aqueous-phase [Cu(H₂O₂)(O₂)(H₂O)₄]+ (octahedral, triplet, ligand bound by 1 O and 1 OH, protonated at O and coordinated O; ligand, in any protonation state: peroxide) was studied in ωB97M-V/SMD//B3LYP-D4 with no outer waters (remark: a ligand is largely a radical, so the oxidation state is only formal), where its IAO net charge q(Cu) equals 1.32 e, its H₂O₂ ligand group charge from intrinsic atomic orbital analysis equals 0.08 e, its O₂ ligand group charge from intrinsic atomic orbital analysis equals -0.63 e, its mean IAO partial charge on the H₂O ligands equals 0.06 e, its intrinsic atomic orbital (IAO) charge of the most positive hydrogen equals 0.440 e and its electron spin population at the copper centre equals 0.66.